Calculated properties

* cubic intermetallic ScAuAgGa (F4̄3m): vdW-DF (remark: doubtful: it includes the strain energy of another functional's geometry) E_f -0.40 eV per atom
* monoclinic cobalt vanadium oxide (CoVO₄) (C2/m): BEEF-vdW (remark: doubtful: it includes the strain energy of another functional's geometry) E_f -1.73 eV per atom